First-principles data

When a free-standing (111) film of 6 cation layers cut from monoclinic (P21/c) ZrO2 (bare, doped with 2 Gd for Zr and 1 O vacancy per 49 Å² cell, dopants in the middle layers) is calculated with r2SCAN on r2SCAN+rVV10 geometries (remark: not checked against measurements), the E_sol (from bixbyite Gd₂O₃, releasing m-ZrO₂) is 0.637 eV per Gd and the absolute difference in vacuum-level step between the doped and undoped films is 0.25 eV.